DFT results

Ta<sub>3</sub>W<sub>2</sub> (space group I4/mmm, #139), (107) slab by DFT (PBEsol) -> surface energy 3.1 J/m²
Zr<sub>4</sub>TiN<sub>5</sub> (space group I4/m, #87) by DFT (r2SCAN) -> density 6.91 g/cm³, energy above competing phases 49 meV/atom, cohesive energy 7.03 eV/atom, states at Fermi level 0.37 per eV per atom
HfTeO<sub>5</sub> (space group P2<sub>1</sub>/c, #14) by DFT (r2SCAN) -> density 7.60 g/cm³, energy above competing phases 36 meV/atom, cohesive energy 5.41 eV/atom
Mg<sub>2</sub>Zn<sub>3</sub>Se<sub>5</sub> (space group I-4m2, #119) by the study of doping limits (r2SCAN+rVV10, against HSE06's band edges) -> n-type doping limit below the conduction-band bottom -0.08 eV, p-type doping limit above the valence-band top -0.07 eV, higher doping limit -0.07 eV